Simulation summary

compound & space group & functional & result \\
\hline
Bi$_{3}$OS$_{3}$ & P6$_{3}$/m & r²SCAN+rVV10 & calculated band gap 0.00 eV \\
epsilon-Ag$_{2}$V$_{4}$O$_{11}$ & - & hybrid DFT (HSE06) & electronic contribution to the dielectric constant 5.06; lowest zone-centre optical mode frequency 49 cm^-1; highest zone-centre vibrational frequency including the LO shift 1076 cm^-1 \\